{"formula": "rock-salt CsBr", "case": "ε_biax = -3% in the (001) plane", "xc": "r2SCAN", "strain energy [meV/atom]": 10.40, "mean biaxial stress (tension positive) [GPa]": -1.213}
{"formula": "Ga4Te2SeS", "case": "freestanding sheet, in-plane εxx = εyy = -2.4%", "xc": "PET-OMat-S (machine-learned potential)", "strain energy [meV/atom]": 9.946, "mean normal membrane stress (tension positive) [N/m]": -2.072}
{"formula": "beta-MoNi4", "case": "ε_biax = +1.5% in the (001) plane, all other strains zero", "xc": "PET-OMat-S (machine-learned potential)", "strain energy [meV/atom]": 7.142, "mean biaxial stress (tension positive) [GPa]": 6.329}
{"formula": "MoSeTe", "sg": "P-6m2", "case": "shear strain of +5.4% between the [11-20] and [1-100] directions", "xc": "optB88-vdW", "strain energy [meV/atom]": 11.45, "shear stress σs [GPa]": 2.875}
{"formula": "SiGe3", "sg": "P-4m2", "case": "ε_biax = -3% in the (001) plane", "xc": "PBE", "remark": "doubtful: it includes the strain energy of another functional's geometry", "strain energy [meV/atom]": 42.36}
{"formula": "Cd2HgF6 (cadmium mercury fluoride)", "sg": "P-3m1", "case": "ε_biax = +3% in the (0001) plane, all other strains zero", "xc": "r2SCAN", "remark": "doubtful", "strain energy [meV/atom]": 14.52}
{"formula": "K2NiF4-type Sr2TiO4", "case": "ε_biax = +2% in the (110) plane, all other strains zero", "xc": "rigid-ion Morse (force field)", "strain energy [meV/atom]": 9.507, "mean biaxial stress (tension positive) [GPa]": 5.195}
{"formula": "AgInCl4", "sg": "C2/m", "case": "-1.5% biaxial strain in the (100) plane", "xc": "LDA", "strain energy [meV/atom]": 2.261, "mean biaxial stress (tension positive) [GPa]": -1.050}
{"formula": "rock-salt TaC", "sg": "Fm-3m", "case": "uniaxial strain ∥ [111]: +0.75%", "xc": "PET-OMAD-S (machine-learned potential)", "strain energy [meV/atom]": 0.475, "tension-positive uniaxial stress [GPa]": 2.001}
{"formula": "BiSbSeTe2", "sg": "R3m", "case": "+3.6% biaxial strain in the (0001) plane", "xc": "PBE+D3(BJ)", "strain energy [meV/atom]": 16.81, "mean biaxial stress (tension positive) [GPa]": 2.355}
{"formula": "InAl3P2As2", "sg": "Pmm2", "case": "uniaxial strain ∥ [100]: +1.6%", "xc": "GFN1-xTB (tight binding)", "strain energy [meV/atom]": 1.220, "tension-positive uniaxial stress [GPa]": 1.086}
{"formula": "InGaO3 (indium gallium oxide)", "sg": "R32", "case": "shear strain of +3% between the [0001] and [1-100] directions", "xc": "PBE", "strain energy [meV/atom]": 1.901, "shear stress σs [GPa]": 1.783}
{"formula": "Cd2SSe", "sg": "P-6m2", "case": "ε_biax = +2.4% in the (0001) plane, all other strains zero", "xc": "PBEsol", "strain energy [meV/atom]": 11.56, "mean biaxial stress (tension positive) [GPa]": 3.478}
{"formula": "wurtzite ZnS", "case": "ε_biax = -1.5% in the (0001) plane", "xc": "PET-OMat-S (machine-learned potential)", "strain energy [meV/atom]": 4.262, "mean biaxial stress (tension positive) [GPa]": -2.228}
{"formula": "W2MoS6 (tungsten molybdenum sulfide)", "case": "freestanding sheet, +1.6% in-plane uniaxial strain perpendicular to the shortest lattice vector", "xc": "PBEsol", "strain energy [meV/atom]": 2.927, "2D uniaxial stress σ (positive in tension) [N/m]": 2.189}
{"formula": "cubic perovskite KMgF3", "case": "ε_biax = +2.4% in the (001) plane", "xc": "PET-OMAD-S (machine-learned potential)", "strain energy [meV/atom]": 6.532, "mean biaxial stress (tension positive) [GPa]": 3.261}
{"formula": "InGa3Te4", "sg": "P3m1", "case": "+1% biaxial strain in the (0001) plane", "xc": "PBE+D3(BJ)", "strain energy [meV/atom]": 1.400, "mean biaxial stress (tension positive) [GPa]": 0.748}
{"formula": "hexagonal diamond Si", "sg": "P63/mmc", "case": "+4.5% biaxial strain in the (0001) plane, other dimensions held", "xc": "MACE-MPA-0 (machine-learned potential)", "strain energy [meV/atom]": 51.87, "mean biaxial stress (tension positive) [GPa]": 8.290}
{"formula": "KNbO3", "sg": "Pm-3m", "case": "+1.5% biaxial strain in the (001) plane", "xc": "CHGNet 0.3.0 (machine-learned potential)", "strain energy [meV/atom]": 7.053, "mean biaxial stress (tension positive) [GPa]": 5.483}
{"formula": "Mg2InVO6", "sg": "Cc", "case": "+2% biaxial strain in the (001) plane", "xc": "r2SCAN", "strain energy [meV/atom]": 4.468, "mean biaxial stress (tension positive) [GPa]": 3.095}
{"formula": "In3AlAs4 (indium aluminum arsenide)", "sg": "Cm", "case": "uniaxial strain ∥ [100]: -1%", "xc": "PBE", "strain energy [meV/atom]": 0.818, "tension-positive uniaxial stress [GPa]": -0.831}
{"formula": "In2GaAlO6 (indium gallium aluminum oxide)", "sg": "R3", "case": "ε_biax = +3% in the (11-20) plane, all other strains zero", "xc": "SevenNet-l3i5 (machine-learned potential)", "strain energy [meV/atom]": 23.73, "mean biaxial stress (tension positive) [GPa]": 10.54}
{"formula": "CdZnSn2O6 (cadmium zinc tin oxide)", "sg": "R3", "case": "ε_biax = -0.5% in the (0001) plane", "xc": "SevenNet-0 (machine-learned potential)", "strain energy [meV/atom]": 0.566, "mean biaxial stress (tension positive) [GPa]": -1.416}
{"formula": "InSbSeTe2", "sg": "R3m", "case": "ε_biax = -3% in the (0001) plane", "xc": "PET-MAD-S 1.6+D3(BJ) (machine-learned potential)", "strain energy [meV/atom]": 13.84, "mean biaxial stress (tension positive) [GPa]": -2.510}
{"formula": "Zr2TaCo2Si3 (zirconium tantalum cobalt silicide)", "sg": "Cmc21", "case": "ε_biax = -0.8% in the (001) plane", "xc": "PET-OMat-S (machine-learned potential)", "strain energy [meV/atom]": 2.192, "mean biaxial stress (tension positive) [GPa]": -2.880}
{"formula": "In2GaPAs2", "sg": "Cm", "case": "ε_biax = +2% in the (001) plane", "xc": "r2SCAN+D4", "strain energy [meV/atom]": 7.106, "mean biaxial stress (tension positive) [GPa]": 2.209}
{"formula": "OII-HfO2", "case": "ε_biax = +2% in the (010) plane, all other strains zero", "xc": "LDA", "strain energy [meV/atom]": 15.87, "mean biaxial stress (tension positive) [GPa]": 12.88}
{"formula": "Hf2Zr2CN2", "sg": "R3m", "case": "+0.75% biaxial strain in the (0001) plane", "xc": "SevenNet-l3i5 (machine-learned potential)", "strain energy [meV/atom]": 1.899, "mean biaxial stress (tension positive) [GPa]": 2.862}
{"formula": "GaB5As6", "sg": "Pmm2", "case": "-2% uniaxial strain along [001]", "xc": "LDA", "strain energy [meV/atom]": 3.848, "tension-positive uniaxial stress [GPa]": -4.194}
{"formula": "PbGe2Se3", "sg": "P-3m1", "case": "ε_biax = +1.6% in the (0001) plane, all other strains zero", "xc": "MACE-MPA-0 (machine-learned potential)", "strain energy [meV/atom]": 4.527, "mean biaxial stress (tension positive) [GPa]": 1.755}
{"formula": "YSc2InN4", "sg": "P2/m", "case": "+4.5% shear strain between [100] and [010]", "xc": "RPBE", "remark": "doubtful: it includes the strain energy of another functional's geometry", "strain energy [meV/atom]": 10.74}
{"formula": "α-MoB2", "sg": "P6/mmm", "case": "shear strain of +2.25% between the [0001] and [11-20] directions", "xc": "MACE-MPA-0 (machine-learned potential)", "strain energy [meV/atom]": 1.509, "shear stress σs [GPa]": 2.482}